Crystal; Space group; System; Functional; Remark; Result
cubic WN; Pm-3m; interstitial gallium (Ga_i) diffusion; r2SCAN; -; "Bader charge of Ga (at the transition state) -0.18 e; magnetic moment of Ga (at the transition state) 0 μB; relaxation volume (at the transition state) 17.6 Å³; shortest Ga-W distance (at the transition state) 2.34 Å; shortest Ga-N distance (at the transition state) 2.86 Å"
β-Ga2O3; C2/m; S on O's site next to Zn on Ga's site, charge -1, on the O site with 3 Ga at 1.84 to 1.94 Å and the Ga site with 4 O at 1.84 to 1.87 Å, atom: Ga with 5 O at 1.94 to 2.13 Å and 1 S at 2.25 Å, 2.3 Å from the defect; r2SCAN; -; "Bader charge of Ga (ground state) 1.87 e; change in the Bader charge of Ga (from the perfect crystal) -0.13 e"
clean Si-Co-Si trilayer-terminated CoSi2(111); -; "Ga atom (in a molecule with no bond to the surface; bonded to 3 C) of intact adsorbed GaEt3, adsorbed at a surface density of 0.91 × 10¹⁴ per cm²"; r2SCAN on r2SCAN+rVV10 geometries; at best metastable, as a reacted form is lower; Bader charge of Ga (ground state) 1.08 e
(101) surface of α-cristobalite SiO2 with a single-silanol density of 4.9 nm⁻²; -; "Ga atom (in C4H10GaO3; bonded to O and C, and to 2 O of the surface) of the adsorbed product of the step O-GaEt2* + O3 → O-GaEt(OOOEt)* (earlier: GaEt3 binds at O-H and loses Et as C2H6), adsorbed at a surface density of 0.61 × 10¹⁴ per cm²"; r2SCAN on r2SCAN+rVV10 geometries; the product may have lower forms; "Bader charge of Ga (ground state) 1.66 e; Bader charge of Ga (with the core hole, counting its charge) 2.00 e; adsorbate's gain of Bader electrons with the core hole (which overstates the charge transfer) 0.23"